Simulation summary

c-Si, point defect N$_\text{Si}$, charge state +1
functional: PBEsol
distance from N to Si (the 4 nearest Si): 2.02 Å
stretching force constant between N and Si (the 4 nearest Si): 2.0 eV/Å²